First-principles data

## rhombohedral GaIn$_3$Ge$_4$O$_{14}$ (R-3m)
r2SCAN+D3(BJ) results
heat of formation: -1.9 eV/atom

## YRu (Pm-3m)
HSE06 results
heat of formation: -0.4 eV/atom